compound & case & functional & remark & quadrupole coupling eQVzz/h of ⁹¹Zr [MHz] \\
\hline
baddeleyite (ZrO$_2$) & N-on-O substitution paired with F in an interstitial position, charge -1, spin 1/2, on the O site with 3 Zr at a mean 2.09 Å, about C1 symmetry, nucleus: Zr with 6 O at 2.08 to 2.32 Å, 1 N at 2.12 Å and 1 F at 2.28 Å, 2.12 Å from the atom with the most spin & PBEsol on HSE06 geometries & this charge is never the stable one; the sign means little, as η is near 1 & 17.9 \\